compound & symmetry & system & theory & remark & result & expt. \\
\hline
4H-SiC & - & defect pair of substitutional B on the Si site and a H interstitial defect ($\mathrm{B_{Si}}$–$\mathrm{H_{i}}$) & r2SCAN meta-GGA & at or just beyond a band edge in HSE06 & (-/2-) defect level above the top of the valence band 2.81 eV & - \\
ZrHfO$_{4}$ & Pc & defect pair of substitutional Al on the Zr site and substitutional Si on the Hf site (AlZr–SiHf), ordered mixed crystal & HSE06 hybrid DFT & - & E$_{b}$ for E$_{F}$ = E$_{v}$ + E$_{g}$/2 (energy released on pairing) 0.49 eV; E$_{b}$ for neutral pair from neutral constituents (energy released on pairing) 0.59 eV & - \\
MnCa$_{2}$O$_{4}$ & I4$_{1}$/acd & - & r2SCAN+U & - & energy above the ground-state hull 0.0 meV/atom; mass per unit volume 4.10 g/cm^3 & MnCa2O4 (K2NiF4 type, I4/mmm): density 4.067 g/cm³ (powder, 298 K, from measured lattice constants, X-ray density) \\
MgTe & F-43m & substitutional O on the Te site (OTe) & DD-RSH-CAM & - & (+/0) defect level above the top of the valence band 0.25 eV; (+/0) defect level below the bottom of the conduction band 3.78 eV; (0/-) defect level above the top of the valence band 3.19 eV; (0/-) defect level below the bottom of the conduction band 0.85 eV; (-/2-) defect level above the top of the valence band 3.74 eV; (-/2-) defect level below the bottom of the conduction band 0.30 eV & - \\
Pr$_{4}$Na$_{5}$Si$_{4}$O$_{16}$F & I-4 & Si-site vacancy (VSi) & r2SCAN with HSE06 band edges & - & ZPL energy for hole capture by the -4 charge state 3.20 eV; Franck–Condon shift for hole capture at charge -4 1.15 eV; ⟨ħω⟩ (h⁺ capture, initial q = -4) 36 meV; HR factor S, lower limit (h⁺ capture, charge state -4) 32.1; ΔE$_{b}$ (classical, nonradiative hole capture, q = -4) 0.92 eV; PL peak position for radiative hole capture by the -4 charge state 2.05 eV & - \\
RuSnFeO$_{6}$ & P4$_{2}$nm & - & r2SCAN meta-GGA & - & modulus of the Fe atomic spin moment with SO coupling 3.80 μ_B; modulus of the Ru atomic spin moment with SO coupling 1.47 μ_B; spin contribution to the total magnetic moment with SOC 2.02 μB per formula unit & - \\
6-MnP4 & P-1 & (010) surface, ending in MnP4 over MnP2, from the bulk band edges & r2SCAN meta-GGA & - & IP 5.0 eV & - \\
CuLaOS & P4/nmm & S-site vacancy (VS) & r2SCAN with HSE06 band edges & further charges may be stable & emission FWHM at 300 K for hole capture in charge state -2 0.37 eV & - \\
Ti2InN & P63/mmc & In and Ti on each other's sites, charge: 0 & r2SCAN meta-GGA & - & formation energy of a close antisite pair 3.62 eV & - \\
MoSrO$_{3}$ & C2/m & Sr vacancy diffusion, ion charge: 2, path: the easiest that leads in all three directions & r2SCAN+U on a learned potential's paths & - & 3D migration barrier 3.48 eV & - \\
C9H4MnN2O4 & P21/c & (10-2) surface, ending in OH over H, from the bulk band edges & HSE06 hybrid DFT & - & E$_{vac}$ − E$_{CBM}$ 2.3 eV & - \\
SnZnCu$_{2}$SeS$_{3}$ & P1 & substitutional N on the S site (NS), Wyckoff site 1a, (x, y, z) = (0.11, 0.65, 0.74), atomic chemical potentials minimizing the defect formation energy & r2SCAN with HSE06 band edges & further charges may be stable & charge-state -1 formation energy (E$_{F}$ at the VB maximum) 3.23 eV & - \\
Ba4HfTi3O12 & I4mm & (100) surface, ending in Ba4O4 over HfTi3O8, from the bulk band edges & HSE06 hybrid DFT & - & E$_{vac}$ − E$_{CBM}$ 0.2 eV & - \\
tetragonal TlS (100) surface & I4/mcm & S termination above 2 Tl & r2SCAN+rVV10 & - & surface energy γ 0.3 J/m2 & - \\
geikielite (TiMgO$_{3}$) & R-3 & substitutional Cl on the O site (ClO) & HSE06 hybrid DFT & further charges may be stable & (+/0) defect level above the top of the valence band 4.21 eV; (+/0) defect level below the bottom of the conduction band 1.10 eV & - \\
NbCrBa$_{2}$O$_{6}$ (10-10) surface & P6$_{3}$/mmc & a half-occupied layer of O termination above Ba$_{3}$Nb$_{2}$O$_{2}$, from the bulk band edges & r2SCAN+U & - & IP 5.2 eV & - \\
CoAg$_{6}$F$_{12}$ (10-11) surface & R-3 & 2 F termination above Ag & r2SCAN meta-GGA & - & surface energy γ 0.4 J/m2 & - \\
Ga$_{2}$PdMg$_{3}$Y$_{3}$ (10-10) surface & P-62m & Mg termination above YMgPd & r2SCAN meta-GGA & - & E$_{vac}$ − E$_{F}$ 3.5 eV & - \\
OsSbSe & P2$_{1}$/c & H interstitial defect ($\mathrm{H_{i}}$) & r2SCAN with HSE06 band edges & - & number of unpaired electrons in the +1 charge state 0.00; number of unpaired electrons in the 0 charge state 1; number of unpaired electrons in the -1 charge state 0.00 & - \\
monoclinic ZrO2 & P21/c & Sc on Zr's site next to interstitial F & PBE0 & Sc_Zr–F_i(0) can rearrange into a lower defect; the host may rearrange around Sc_Zr–F_i(0); Sc_Zr–F_i can rearrange into a lower defect & (0/2-) defect level above the top of the valence band 1.86 eV & - \\
Ta2Si & Pnma & (210) surface, ending in Si over Ta & r2SCAN meta-GGA & - & vertical relaxation of surface silicon (negative towards the centre of the slab) 0.06 Å & - \\
TiTlLi$_{3}$S$_{4}$ & P-43m & substitutional Co on the Li site (CoLi) & r2SCAN+rVV10 with HSE06 band edges & further charges may be stable & (+/0) defect level above the top of the valence band 1.88 eV; (+/0) defect level below the bottom of the conduction band 1.72 eV; (0/-) defect level above the top of the valence band 3.41 eV; (0/-) defect level below the bottom of the conduction band 0.19 eV & - \\
Zr3Sn2Se8 & C2/m & Pr on Sn's site, in the growth that favours it most & r2SCAN+rVV10 with HSE06 band edges & - & charge-state +1 formation energy (E$_{F}$ at the VB maximum) -0.46 eV; charge-state 0 formation energy (E$_{F}$ at the VB maximum) 0.43 eV & - \\
Sb$_{2}$TeSe$_{2}$ & R-3m & - & HSE06 hybrid DFT & - & calculated bandgap in the monolayer limit 1.25 eV & - \\
CrTlTe$_{2}$ (0001) surface & P-3m1 & a half-occupied layer of Tl termination above Te & r2SCAN+rVV10 & - & average surface stress (f$_{xx}$ + f$_{yy}$)/2 (positive in tension) 0.3 N/m & - \\
ZnLa$_{2}$BaS$_{5}$ & I4/mcm & Ba-site vacancy (VBa), defect formation energy minimized over growth conditions & r2SCAN with HSE06 band edges & further charges may be stable & charge-state 0 formation energy (E$_{F}$ at the VB maximum) 2.60 eV; charge-state -2 formation energy (E$_{F}$ at the VB maximum) 3.73 eV & - \\
VGaO$_{4}$ & Cmcm & substitutional F on the O site ($\mathrm{F_{O}}$), 8f site, fractional coordinates 0, 0.24, 0.03 & r2SCAN with HSE06 band edges & further charges may be stable & emission FWHM at 300 K for hole capture in charge state 0 0.71 eV & - \\
Nb$_{6}$SrK$_{2}$Cl$_{18}$ (0001) surface & R-3 & a half-occupied layer of Sr termination above KCl$_{3}$, from the bulk band edges & r2SCAN meta-GGA & - & IP 5.1 eV & - \\
Ga$_{2}$SrO$_{4}$ (001) surface & P2$_{1}$/c & 3 O termination above O, from the bulk band edges & r2SCAN meta-GGA & - & E$_{vac}$ − E$_{CBM}$ 2.9 eV & - \\
TaInSr$_{2}$O$_{6}$ & P2$_{1}$/c & H interstitial defect ($\mathrm{H_{i}}$), defect formation energy minimized over growth conditions & r2SCAN with HSE06 band edges & - & formation energy with the Fermi level at midgap 1.14 eV & - \\
CdRbI$_{2}$Cl & P2$_{1}$/m & - & r2SCAN+rVV10 & - & d$_{NN}$(Cd–Cl) 2.46 Å; d$_{NN}$(Cd–I) 2.78 Å; d$_{NN}$(Rb–Cl) 3.17 Å & - \\
CuNdSrS$_{3}$ (001) surface & Pnma & Sr termination above S, from the bulk band edges & HSE06 hybrid DFT & 4f levels left out & E$_{vac}$ − E$_{CBM}$ 1.6 eV & - \\